crystal & symmetry & case & theory & result \\
\hline
S3 Sb1 Sc1 & Pnma, no. 62 & - & r²SCAN+rVV10 & enthalpy of formation -1.2 eV atom⁻¹ \\
Co1 Mo1 (014) & P2$_1$/m, no. 11 & - & r2SCAN & vacuum work function 4.6 eV \\
Ge1 La2 Te4 & P$\bar{4}$m2, no. 115 & no spin & r²SCAN+rVV10 & mean atomic volume 32 Å³ per atom \\
Mo1 N4 Yb2 & Fddd, no. 70 & - & r2SCAN & mass per unit volume 8.30 g/cm^3; decomposition energy (negative if stable) 35 meV per atom; atomisation energy per atom 5.21 eV atom⁻¹ \\
FePb2Sb & P4/nmm & - & r²SCAN+rVV10 & theoretical E$_{gap}$ 0.0 eV \\
Fe1 K4 Te3 & C2/m, no. 12 & - & r2SCAN & enthalpy of formation -0.9 eV atom⁻¹ \\
NaFeCr4S8 & F-43m & - & HSE06 & theoretical lowest direct bandgap 2.00 eV; mass per unit volume 3.42 g/cm^3; decomposition energy (negative if stable) 62 meV per atom \\
Al7 Fe4 Nb1 & P4/mmm, no. 123 & - & r2SCAN & shear modulus 96 GPa; E 233 GPa \\